Calculated properties

transition-state theory on rev-vdW-DF2//r2SCAN+rVV10 gives the reaction C6H5FN* + H* → FC6H4NH2 at a full inhibitor layer of FC6H4NH2 (bound by FC6H4NH2 + OH* → C6H5NF* + H2O; 3.3 per nm²) on OH-terminated amorphous HfO2 (6.7 OH nm⁻²) (1.19 nm² of surface per supercell) (remark: r2SCAN+rVV10 missed its lab check on layers' densities and losses; one patch of a glass that a learned potential made; with estimated vibrations) a log10 of the net rate per site in s⁻¹ at 150 °C, ignoring competing reactions of 1.8, a log10 of the net rate per site in s⁻¹ at 250 °C, ignoring competing reactions of 4.1, a log10 of the net rate per site in s⁻¹ at 350 °C, ignoring competing reactions of 5.6 and a log10 of the net rate per site in s⁻¹ at 450 °C, ignoring competing reactions of 6.7. r2SCAN+rVV10 gives the reaction Mn(EtCp)2 → C14H17Mn* + H* (by C-H scission, on the surface's metal atoms; Mn(EtCp)2 = bis(ethylcyclopentadienyl)manganese) on clean TiN (100) facet (1.16 nm² of surface per supercell) (remark: crowded by its periodic images) a Bader charge of the reacting Ti atom at the transition state of 1.94 e, a Bader charge of the reacting C atom at the transition state of -0.38 e and a Bader charge of the reacting H atom at the transition state of -0.16 e.